Computed values

amorphous Al2O3 with 7.2 F per nm², C atom (bonded to 3 C and Pt) of intact adsorbed Pt(MeCp)Me3, coverage 0.90 per nm² by r²SCAN+rVV10 (remark: one small patch, and a learned potential made the glass; the surface is metastable, as it has a lower form) -> lower end of the C–C bond-length range 1.41 angstrom, maximum C–C bond length 1.49 angstrom, C-Pt bond distance 2.37 angstrom, perpendicular height above the outermost heavy atom of the adsorbate-free substrate 0.8 angstrom
bare anatase TiO2(101), C atom (bonded to 2 C and N) of intact adsorbed aniline, coverage 0.86 per nm² by r²SCAN+rVV10 -> lower end of the C–C bond-length range 1.39 angstrom, maximum C–C bond length 1.40 angstrom, C-N bond distance 1.43 angstrom, perpendicular height above the outermost heavy atom of the adsorbate-free substrate 2.0 angstrom
bare diamond(100), with symmetric dimers (2×1), surface C atom (bonded to 3 C, and to C of the adsorbate; 0.1 Å above the adsorbate-free surface's top heavy atom; one of 4 alike) beside intact adsorbed pyridine, coverage 0.99 per nm² by r²SCAN+rVV10 -> lower end of the C–C bond-length range 1.52 angstrom, maximum C–C bond length 1.59 angstrom, C–C bond length to the adsorbate 1.56 angstrom
clean m-ZrO2(-111), C atom (bonded to 2 C and 2 Co) of intact adsorbed dicobalt hexacarbonyl tert-butylacetylene, coverage 0.75 per nm² by r²SCAN+rVV10 (remark: at best metastable, as a reacted form is lower) -> lower end of the C–C bond-length range 1.34 angstrom, maximum C–C bond length 1.50 angstrom, smallest bond length d(C–Co) 1.93 angstrom, largest bond length d(C–Co) 2.03 angstrom, perpendicular height above the outermost heavy atom of the adsorbate-free substrate 4.1 angstrom